DFT results

Formula; Space group; Functional; Result
trigonal Mn2Ni3Ga; P-3m1, No. 164; r2SCAN; "nearest neighbours (Mn–Ni) 2.49 Å; nearest neighbours (Ni–Ga) 2.52 Å"
Hf3NiAl2N; Fd-3m; r2SCAN; "nearest neighbours (Hf–N) 2.23 Å; nearest neighbours (Ni–Al) 2.55 Å"